Simulation summary

| formula | space group | method | remark | enthalpy of mixing ΔH_mix from the P2/c end members KMgAuSe₂ and KZnAuSe₂ [meV atom⁻¹] |
|---|---|---|---|---|
| K₂MgZnAu₂Se₄ | C222 | optB88-vdW | doubtful: the cell and its end members may not have kept one structure | 2.590 |